Simulation summary

## ZnCd2Te3 (P3m1)
DFT-r2SCAN results
remark: doubtful
average high-frequency dielectric constant: 7.697
orientationally averaged refractive index in the long-wavelength limit: 2.774

## Cu₂ScInW₄O₁₆ (C2, No. 5)
DFT-PBEsol results
average volume per atom: 11.4 Å³ per atom

## Cs₂LiInF₆ (P3̄m1, No. 164), +2.25% shear, axes [112̄0] and [0001]
PET-OMAD-S (machine-learned potential) results
remark: without LO-TO splitting
ω_max(Γ): 503 cm-1

## ordered Mg₀.₅Zn₀.₅O (P4/mmm, No. 123), 1/1 superlattice
PET-OMat-S (machine-learned potential) results
average lattice thermal conductivity at 300 K: 12.19 W/(m K)
κL (⊥ c, 300 K): 12.57 W/(m K)
c-axis phonon thermal conductivity κph at T = 300 K: 11.44 W/(m K)
isotropic average of the lattice thermal conductivity tensor at 300 K in the absence of isotopic disorder: 12.46 W/(m K)

## W3Mo3Al2 (Pmm2)
MACE-MPA-0 (machine-learned potential) results
modulus of rigidity (Hill average): 122.2 GPa
E_Hill: 320.9 GPa
VRH Poisson's ratio: 0.314
polycrystalline longitudinal sound velocity: 6.108 km s⁻¹
S-wave velocity of the polycrystalline material: 3.184 km s⁻¹
elastic Debye temperature θD: 426.4 K

## SrZnIn2Sn (I4mm)
OFR2 results
remark: doubtful: it includes the strain energy of another functional's geometry
ΔEf: -0.37 eV atom⁻¹

## B2Al2NAs2P (P1)
HISS results
electron band mass: 0.28 m_e

## Ti₂IrGe₅ (C222, No. 21)
DFT-HSE06 results
average DOS within approximately ±0.2 eV of the Fermi level: 0.354 states/eV per atom